| Compound | Space group | Case | Method | Remark | Result |
|---|---|---|---|---|---|
| (010)-oriented Sr2Au3Ag surface | Cm, monoclinic | 7.1 Å slab | r²SCAN+SOC | - | DOS near E_F (about ±0.2 eV) 0.381 states/eV per atom |
| V3Te | Pm-3n, cubic | - | HSEsol | - | DOS near E_F (about ±0.4 eV) 0.453 states/eV per atom |
| BaLa2Se3 | P-3m1 | neutral La-on-Ba antisite, 24-atom cell, from the pure elements | r²SCAN+D4 | - | energy of formation 0.45 eV |
| MoRu4Al3 | P4/mmm, tetragonal | V_Ru^{×}, periodic cell with 32 atoms | LDA | - | DOS near E_F (about ±0.4 eV) 0.473 states/eV per atom |
| Li4Cl3Br | Pm-3m, cubic | Hg_Li (next to 6 Cl), 1 in every 16 substituted | HSE06 | - | unit-cell parameter a 5.303 Å; doped-site bond distance d_avg, averaged over the 6 nearest neighbours 2.888 Å; atomic volume change ΔΩ/Ω_0 5.325 % |
| L12 FePd3 | - | Be_Pd, 1 in every 24 substituted | GGA-PBEsol | - | DOS near E_F (about ±0.4 eV) 0.998 states/eV per atom; spin polarization ratio near the Fermi energy -54.91 %; total magnetization of the cell 32.84 μ_B; largest single-site spin moment (m_max) 3.301 μ_B |
| Cd3ZnTe4 | I-42m, tetragonal | Hg_Cd (site 1 of 2), 1 in every 12 substituted | HSE06 | - | calculated largest gap near E_F 1.499 eV; calculated gap between the highest occupied and lowest unoccupied levels 1.499 eV |
| (111)-oriented Rb2MnI6 surface | Fm-3m, cubic | 19.2 Å slab | WC | - | total magnetic moment per atom 0.33 μB/atom |
| (010)-oriented Tl3SeF surface | P2_1/m, monoclinic | 8.5 Å slab | HSEsol | - | calculated band-gap energy 2.21 eV |
| NiV2F12 | P-1, triclinic | two-dimensional (2D) nanosheet, 1 monolayer | r²SCAN+rVV10 | doubtful | electron effective mass 7.13 m0 |
| Pt2In3 | P-3m1, trigonal | Ag_Pt, 16.7% Ag doping | WC | - | DOS near E_F (about ±0.4 eV) 0.274 states/eV per atom |
| (110)-oriented CdHg2Te3 surface | F222, orthorhombic | 7.5 Å slab | LDA | - | electron work function 4.92 eV |
| Sc2TiZnN | P4/mmm | - | HSE06 | - | DOS near E_F (about ±0.4 eV) 0.336 states/eV per atom |
| (11-20)-oriented CsBiSTe surface | R3m, rhombohedral | 10.9 Å slab | sX-LDA | - | calculated band-gap energy 1.58 eV |
| Y8AuGe5 | I-4, tetragonal | As_Ge (site 1 of 2), 1 in every 10 substituted | r²SCAN | - | unit-cell parameter a 8.814 Å; lattice parameter c 8.907 Å; doped-site bond distance d_avg, averaged over the 8 nearest neighbours 3.074 Å; atomic volume change ΔΩ/Ω_0 -0.303 % |
| SnPt2O6 | C2/m, monoclinic | two-dimensional (2D) nanosheet, 1 monolayer | SevenNet-l3i5+D3(BJ) (machine-learned potential) | - | cleavage energy 0.40 J/m² |
| TiMoGe4 | C2/m, monoclinic | V_Mo^{×}, 36-atom supercell, elemental reference states | r²SCAN | - | energy of formation 2.96 eV |
| MgCdSe2 | P3m1, trigonal | P_Se (site 5 of 6), 1 in every 24 substituted | r²SCAN | - | total magnetization of the cell 1 μ_B; largest single-site spin moment (m_max) 0.454 μ_B |
| RhPtPd4 | - | (001) slab, around 13 Å in thickness, indices relative to the ordered structure's axes, outermost Pd exchanged for Ni | HSE06 | - | calculated band-gap energy 0.00 eV |
| HfTiNi2Si2 | Pmn2_1, orthorhombic | - | GGA-PBEsol | - | formation energy -0.93 eV/atom |
| molybdenum(III) iodide | Pmmn, orthorhombic | - | r²SCAN+rVV10 | - | largest single-site spin moment (m_max) 2.191 μ_B |
| Sc4Pt2CuZn | - | (11-20) slab, around 9 Å thick, {110} surface in the parent cubic setting, substitutional Fe on the outermost Cu sites | HSE12s | - | electron work function 3.65 eV |
| cobalt(II) tellurite | Pnma, orthorhombic | - | GGA-PBEsol | not the ground state | formation energy -0.86 eV/atom |
| Pd13Ag3 | Amm2, orthorhombic | Li_Pd (site 5 of 7), 1 in every 26 substituted | r²SCAN | - | unit-cell parameter a 7.785 Å; cell length b 7.907 Å; lattice parameter c 7.936 Å; doped-site bond distance d_avg, averaged over the 12 nearest neighbours 2.754 Å; atomic volume change ΔΩ/Ω_0 -0.420 % |
| (100)-oriented indium antimony telluride surface | Immm, orthorhombic | 6.5 Å slab | GGA-PBEsol | - | surface energy per unit area 0.50 J/m² |
| SrAgSi | P6_3/mmc, hexagonal | C_i^{×}, 24-atom supercell, elemental reference states | r²SCAN | - | energy of formation 2.19 eV |
| (100)-oriented NaBGeO4 surface | I-4, tetragonal | 9.6 Å slab | r²SCAN | - | electron affinity χ 3.97 eV |
| Mo2SSe2Te | - | P_Se (site 2 of 2) in a sheet, 1 in every 12 substituted | HSE06 | - | calculated largest gap near E_F 0.887 eV; calculated gap between the highest occupied and lowest unoccupied levels 0.747 eV; total magnetization of the cell 1 μ_B; largest single-site spin moment (m_max) 0.262 μ_B |
| (100)-oriented HfMn2P2 surface | I4/mmm, tetragonal | 7.6 Å slab | r²SCAN | doubtful | total magnetic moment per atom 0.39 μB/atom |
| Ti3AgCu4 | Pmm2, orthorhombic | - | r²SCAN+SOC | - | DOS near E_F (about ±0.4 eV) 0.758 states/eV per atom |
| FrAsSe3 | P2_1, monoclinic | - | rMS-RPBEl | - | electron effective mass 0.73 m0 |
| (010)-oriented V2FePt3 surface | Cmmm, orthorhombic | 17.0 Å slab | GGA-PBEsol | not the ground state; doubtful | total magnetic moment per atom 0.21 μB/atom |